Simulation summary

| Compound | Space group | System | Theory | Remark | Result |
|---|---|---|---|---|---|
| In$_{6}$PN$_{4}$Sb | No. 156 | - | DFT-r2SCAN | - | frequency of the lowest Γ-point optical mode (negative values denote imaginary frequencies) 17.89 cm-1 |
| Cr$_{4}$N | No. 65 | - | DFT-PBEsol | - | frequency of the lowest Γ-point optical mode (negative values denote imaginary frequencies) 59.84 cm-1 |
| Bi2Ti4O11 | C2/m | - | DFT-HSE06 | - | frequency of the lowest Γ-point optical mode (negative values denote imaginary frequencies) -62.63 cm-1 |
| Ru$_{2}$CuAl | No. 139 | with the lattice vectors of Pt$_{2}$CuAl | PET-OMat-S (machine-learned potential) | - | frequency of the lowest Γ-point optical mode (negative values denote imaginary frequencies) 94.22 cm-1 |
| MgZn$_{4}$Se$_{3}$Te$_{2}$ | No. 160 | - | DFT-PBEsol | - | frequency of the lowest Γ-point optical mode (negative values denote imaginary frequencies) 25.66 cm-1 |
| NbW$_{4}$Mo | No. 12 | - | DFT-r2SCAN | - | frequency of the lowest Γ-point optical mode (negative values denote imaginary frequencies) 148.5 cm-1 |
| Hf$_{2}$ZnN | No. 194 | - | SOGGA | - | frequency of the lowest Γ-point optical mode (negative values denote imaginary frequencies) 48.85 cm-1 |
| Al$_{5}$PAs$_{4}$ | No. 160 | - | DFT-r2SCAN | - | frequency of the lowest Γ-point optical mode (negative values denote imaginary frequencies) 56.60 cm-1; average lattice thermal conductivity at 300 K 61.97 W/m·K; lattice thermal conductivity κ$_{⊥}$ (normal to c) at 300 K 69.76 W/m·K; direction-averaged lattice contribution to the thermal conductivity at 300 K with every element isotopically pure 61.97 W/m·K |
| BaPt | No. 166 | - | DFT-r2SCAN | doubtful | frequency of the lowest Γ-point optical mode (negative values denote imaginary frequencies) 56.08 cm-1; phonon-limited in-plane resistivity ρ$_{ab}$ at 300 K 53.73 μΩ-cm; phonon-limited resistivity along the c axis at 300 K 34.09 μΩ-cm; λ$_{e}$-ph 1.060; mean free path of electrons at 300 K 16.55 nm |
| KTlGeCl6 | F-43m | - | vdW-DF | - | frequency of the lowest Γ-point optical mode (negative values denote imaginary frequencies) 24.47 cm-1 |
| WPdNi | Cmcm | - | DFT-HSE06 | - | frequency of the lowest Γ-point optical mode (negative values denote imaginary frequencies) 82.34 cm-1 |
| MgAl$_{2}$Se$_{4}$ | No. 121 | - | DFT-r2SCAN | - | frequency of the lowest Γ-point optical mode (negative values denote imaginary frequencies) 94.38 cm-1; average lattice thermal conductivity at 300 K 13.03 W/m·K; lattice thermal conductivity κ$_{⊥}$ (normal to c) at 300 K 15.66 W/m·K; κ$_{L}$ along the c axis at 300 K 7.781 W/m·K; direction-averaged lattice contribution to the thermal conductivity at 300 K with every element isotopically pure 13.79 W/m·K |